Calculated properties

r²SCAN predicts that orthorhombic CePdIn₄(1 5 0) surface (Cmcm) has a work function φ of 3.89 eV.

r²SCAN predicts that the (130) face of Ta$_4$N$_5$ (I4/m, No. 87) has a work function φ of 3.14 eV.

r²SCAN predicts that the (041) surface of CaRhSn2 (Cmcm) has a work function φ of 3.68 eV.

r²SCAN predicts that the (10$\bar{1}$7) face of AlFe$_5$Mn$_2$ (R$\bar{3}$m, No. 166) has a work function φ of 3.74 eV.

r²SCAN predicts that the (22-1) surface of Zr8O3N (P2/m) has a work function φ of 3.11 eV.

r²SCAN predicts that the (201) face of Sc$_2$YS$_4$ (Cmmm, No. 65) has a work function φ of 3.57 eV.

r²SCAN gives the (310) face of Sn$_2$Pr$_2$Ca (P4/mbm, No. 127) a work function φ of 3.29 eV.

r2SCAN+rVV10 gives the (112) surface of Zr2Zn (I4/mmm) a work function φ of 3.90 eV.

r²SCAN predicts that the (010) face of PtEr$_3$ (Pnma, No. 62) has a work function φ of 2.95 eV.

r²SCAN predicts that the (11-21) surface of YbHg2 (P6/mmm) has a work function φ of 3.49 eV.

r²SCAN gives the (10$\bar{1}$1) face of Mo$_3$V$_3$Si$_2$ (R32, No. 155) a work function φ of 4.10 eV.

r²SCAN predicts that the (11$\bar{2}$8) face of Zn$_3$Sr$_4$Si$_5$ (P$\bar{6}$m2, No. 187) has a work function φ of 3.37 eV.